DFT results

compound & case & theory & mean Bader net atomic charge on hafnium [e] & mean Bader net atomic charge on zirconium [e] & mean Bader net atomic charge on oxygen [e] & mean Bader net atomic charge on nitrogen [e] \\
\hline
antipolar Pbca phase of Hf0.5Zr0.5O2 with 3.12% of anion sites occupied by N and 1.56% of O sites left vacant for charge compensation & in-plane cell vectors of the polar phase's (001) plane scaled by -2% biaxial strain, own orientation of lowest energy, one special quasi-random Hf16Zr16O61N2 cell & r2SCAN+rVV10 & 2.71 & 2.68 & -1.36 & -1.71 \\